## gas-phase reaction FeCp(SiH3)(CO)2 → FeCp(CO)2 + SiH3
a collision-limit estimate on ωB97M-V//PBE0-D3(BJ) results
remark: not checked against measurements; unsure, as CCSD(T) disagrees
upper bound on log10(k∞/s⁻¹) at 200 °C: -7.9
upper bound on log10(k∞/s⁻¹) at 300 °C: -3.1
upper bound on log10(k∞/s⁻¹) at 400 °C: 0.1

## the reaction CH3CHCHC* → CH3CCHC* + H* on Ni/Si-terminated NiSi(111)
harmonic transition-state theory on optB88-vdW//rev-vdW-DF2 results
remark: the same calculation in rev-vdW-DF2 missed its lab check on barriers
200 °C forward rate constant, log10(k/s⁻¹): 6.2
300 °C forward rate constant, log10(k/s⁻¹): 7.4
400 °C forward rate constant, log10(k/s⁻¹): 8.3
log10 of the reverse rate coefficient in s⁻¹ per surface site at 300 °C, for unit coverages of the reacting species: 2.3

## a-InGaZnO4 slab with 6.9 surface OH per nm², reaction HfCl4 → HfCl3* + Cl* at a full inhibitor layer of (dimethylamino)trimethylsilane (bound by SiMe3(NMe2) + H* → SiC3H9* + C2H7N; 3.4 per nm²), supercell area of 1.16 nm²
rev-vdW-DF2//r2SCAN+rVV10 results
remark: not checked against measurements; from a constrained structure, not a true saddle; one patch of a glass that a learned potential made; the slab has a lower form
TS energy relative to separated reactants: 1.27 eV
barrier height measured from the adsorbed state: 1.60 eV
shift of the transition-state energy by the inhibitor, inhibited less uninhibited surface, each at its best site: 2.78 eV

## amorphous TiO2 with 4.1 OH per nm², reaction [C6H6N]* + MoCl5 → Cl* + [C6H6N]MoCl4 at a full inhibitor layer of aniline (bound by aniline + OH* → C6H6N* + H2O; 2.7 per nm²), less one molecule per cell,, 1.46 nm² cell, gas at 10 Pa
transition-state theory on rev-vdW-DF2//r2SCAN+rVV10 results
remark: not checked against measurements; from a constrained structure, not a true saddle; in the adsorbed product the ligand only bridges to the surface; one patch of a glass that a learned potential made; the products lie above the transition state; the separated products may be too high; with estimated vibrations
base-10 logarithm of the per-site net rate in s⁻¹ at 250 °C, assuming no competing reactions: 4.1
base-10 logarithm of the per-site net rate in s⁻¹ at 400 °C, assuming no competing reactions: 4.1
base-10 logarithm of the per-site net rate in s⁻¹ at 550 °C, assuming no competing reactions: 4.0